DFT results

| Crystal | System | Method | Remark | out-of-plane electronic sheet polarizability divided by ε_0 (slope of the potential step as a function of field) [Å] |
|---|---|---|---|---|
| a 3-layer stack of BN in Ab Ca Ab stacking | sites lettered from the bottom, anions in capitals, in an applied vertical field D/ε0, positive upward, atoms held fixed | DFT (LDA) | not checked against measurements | 6.25 |
| parallel-stacked 3-layer WS₂ with an AbA BcB AbA sequence | sites lettered from the bottom, anions in capitals, in an applied vertical field D/ε0, positive upward, atoms held fixed | DFT (LDA) | not checked against measurements | 15.52 |
| an antiparallel bilayer of PtSe2 in AbC AcB stacking | sites lettered from the bottom, anions in capitals, in an applied vertical field D/ε0, positive upward, atoms held fixed | HSE06 on r2SCAN+rVV10 geometries | not checked against measurements | 9.87 |
| bilayer SnSe₂ (antiparallel, AbC AcB stacking) | sites lettered from the bottom, anions in capitals, in an applied vertical field D/ε0, positive upward, atoms held fixed | HSE06 on r2SCAN+rVV10 geometries | not checked against measurements | 10.53 |
| vertical heterostructure of anti-aligned MoS₂ (bottom, AbA) and WS₂ (top, BaB) monolayers | sites lettered from the bottom, anions in capitals, strained to a common lattice, in an applied vertical field D/ε0, positive upward, atoms held fixed | r2SCAN+rVV10 | not checked against measurements | 10.20 |
| bilayer ZrSe₂ (antiparallel, AbC AcB stacking) | sites lettered from the bottom, anions in capitals, in an applied vertical field D/ε0, positive upward, atoms held fixed | DFT (LDA) | not checked against measurements; rough where the gap nearly closes | 10.72 |
| CuInP2S6-type monolayer of CuInP2S6 in its polar form | the polar form is taken with its dipole pointing up, in an applied vertical field D/ε0, positive upward, atoms held fixed | DFT (LDA) | not checked against measurements | 5.17 |
| AbA BcB CaC AbA homostructure of 4 MoSe₂ monolayers | sites lettered from the bottom, anions in capitals, in an applied vertical field D/ε0, positive upward, atoms held fixed | rev-vdW-DF2 | not checked against measurements | 22.82 |
| an α-In2Se3-type monolayer of In2S3 in its polar form | the polar form is taken with its fourfold metal below and sixfold above, in an applied vertical field D/ε0, positive upward, atoms held fixed | HSE06 on r2SCAN+rVV10 geometries | not checked against measurements | 7.62 |
| 3-monolayer-thick InSe film stacked AbbA/BccB/CaaC from bottom to top | sites lettered from the bottom, anions in capitals, in an applied vertical field D/ε0, positive upward, atoms held fixed | rev-vdW-DF2 | not checked against measurements | 22.41 |
| AbA–BcB stacking of bilayer MoSSe with its Se-Mo-S sheets in Se-to-Se contact | sites lettered from the bottom, anions in capitals, in an applied vertical field D/ε0, positive upward, atoms held fixed | DFT (LDA) | not checked against measurements | 10.80 |
| double-layer MoSi₂N₄ with no interlayer rotation and AbBcBbA BcCaCcB stacking order | sites lettered from the bottom, anions in capitals, in an applied vertical field D/ε0, positive upward, atoms held fixed | DFT (LDA) | not checked against measurements | 15.50 |